DFT results

According to WC, NaHTe (C2) has a mean electron effective mass of 0.40 electron masses.
According to r2SCAN meta-GGA, LaTeF (P4/nmm) has a mean electron effective mass of 0.44 electron masses.
At the DFT (PBEsol) level, Cs3KMoWO8 (P3m1) shows a mean electron effective mass of 3.78 electron masses.
At the DFT (PBEsol) level, YSc2In3S6 (C2/m) (remark: doubtful) shows a mean electron effective mass of 1.00 electron masses.
According to HSE06 hybrid DFT, BaSiF6 (R-3) has a mean electron effective mass of 0.56 electron masses.
At the optB88-vdW level, CsNa2InCl6 (R3) shows a mean electron effective mass of 0.71 electron masses.
According to r2SCAN meta-GGA, Ba3Mg3Sb2AsH3 (R3) has a mean electron effective mass of 0.37 electron masses.
According to rev-vdW-DF2+U, Cs2Na2MgZnO4 (C2) has a mean electron effective mass of 0.32 electron masses.
According to DFT-LDA, AgCuZnSiS4 (I-4) has a mean electron effective mass of 0.20 electron masses.
At the AM05 level, CdIn2SiO6 (R-3) shows a mean electron effective mass of 0.19 electron masses.
According to DFT (PBEsol), K4BaSnSe2Te2 (Pm) has a mean electron effective mass of 0.91 electron masses.
At the r2SCAN meta-GGA level, Ba2YAuO6 (Fm-3m) (remark: doubtful) shows a mean electron effective mass of 0.50 electron masses.
At the rev-vdW-DF2 level, CsIn4Br5 (I4/m) shows a mean electron effective mass of 0.60 electron masses.
According to MN15-L, K3RbMgAs2 (R3m) has a mean electron effective mass of 0.21 electron masses.
At the DFT-LDA level, ordered GaP0.8As0.2 (R3m) (remark: doubtful) shows a mean electron effective mass of 0.19 electron masses.
According to DFT (PBEsol), Na3Ca3AsSb2 (P-62m) (remark: doubtful) has a mean electron effective mass of 0.19 electron masses.
According to DFT (PBEsol), Cu2GaBS4 (I-4) (remark: doubtful) has a mean electron effective mass of 0.27 electron masses.
According to DFT (PBEsol), Ag3AuTe2 (R32) (remark: doubtful) has a mean electron effective mass of 0.25 electron masses.
According to r2SCAN meta-GGA, K3NaC4N4 (Pm) has a mean electron effective mass of 1.73 electron masses.
At the HSE06 hybrid DFT level, CdAlInO4 (Imma) shows a mean electron effective mass of 0.28 electron masses.
According to DFT-LDA, LiBa2AgP2 (P-6m2) has a mean electron effective mass of 0.42 electron masses.
At the vdW-DF3-opt2 level, NbOIBr (P1) (remark: doubtful) shows a mean electron effective mass of 0.93 electron masses.
According to HISS, ordered Mg0.75Zn0.25Se (I-42m) has a mean electron effective mass of 0.20 electron masses.
At the DFT (PBEsol) level, Be2Zn3Se3TeS (Cm) shows a mean electron effective mass of 0.16 electron masses.
According to DFT (PBEsol), HgAl4As4Se (R3m) has a mean electron effective mass of 0.09 electron masses.
According to r2SCAN+rVV10, W4Te5Se3 (Cm) (remark: doubtful) has a mean electron effective mass of 0.47 electron masses.
At the DFT-LDA level, RbLiO (P4/nmm) (remark: doubtful: it relaxed to a cell whose proportions differ from the given one's by over 8%) shows a mean electron effective mass of 0.44 electron masses.
At the r2SCAN+D3(BJ) level, SnPtS2Se2 (C2/m) (remark: doubtful) shows a mean electron effective mass of 0.49 electron masses.
At the DFT (PBEsol) level, CuGaC4P3N (R3m) (remark: doubtful: it relaxed to a cell whose proportions differ from the given one's by over 8%) shows a mean electron effective mass of 0.96 electron masses.
At the DFT (PBEsol) level, RbCaAuS2 (Cmme) shows a mean electron effective mass of 0.58 electron masses.
According to HSE06 hybrid DFT, AgAuGa2Se4 (I-4) has a mean electron effective mass of 0.08 electron masses.
At the HSE06 hybrid DFT level, In7PSb6 (I-4m2) (remark: doubtful: the gap is so narrow that the bands may be inverted) shows a mean electron effective mass of 0.02 electron masses.